r2SCAN predicts that Na4Pt3O8 in R-3m has a spin-orbit-corrected cohesive energy E_coh of 4.00 eV atom⁻¹. r2SCAN gives HfO2 (hafnium(IV) oxide) in Pbca a spin-orbit-corrected cohesive energy E_coh of 7.69 eV atom⁻¹. As measured, HfO2 (phase not stated) has a cohesive energy of 7.815 eV per atom (heats of formation). r2SCAN gives Na3Mg2IrO6 in C2/m a spin-orbit-corrected cohesive energy E_coh of 4.48 eV atom⁻¹. r2SCAN gives RbLaTa2O7 in P4/mmm a spin-orbit-corrected cohesive energy E_coh of 6.79 eV atom⁻¹.